At the r2SCAN level, Ga2SnZn2 (space group I4/mmm) shows an average Bader charge of Zn of -0.11 e, an average Bader charge of Ga of -0.01 e and an average Bader charge of Sn of 0.25 e.
According to r2SCAN, GaRuSc (space group P-62m) has a reflectance dip wavelength of 500 nm and a R_min at the reflectivity dip of 47 %.
At the r2SCAN level, B6CoMg2 (space group Pbam) shows an imaginary part of the dielectric constant due to interband transitions at 0.5 eV of 8.4, an imaginary part of the dielectric constant due to interband transitions at 0.75 eV of 10, an imaginary part of the dielectric constant due to interband transitions at 1 eV of 9.8, an imaginary part of the dielectric constant due to interband transitions at 1.25 eV of 11, an imaginary part of the dielectric constant due to interband transitions at 1.5 eV of 15 and an imaginary part of the dielectric constant due to interband transitions at 2 eV of 13.
At the r²SCAN shifted to the HSE06 gap with spin–orbit coupling level, Ba2Cd2O2SeTe (space group P3m1) shows a long-wavelength limit of the optical refractive index n∞ of 2.28, an ion-clamped dielectric constant of 5.22, a refractive index at 589 nm of 2.44, a long-wavelength refractive-index anisotropy of 0.152, a Δn(589 nm) of 0.210 and a direct absorption onset at α = 1 μm⁻¹ of 2.65 eV.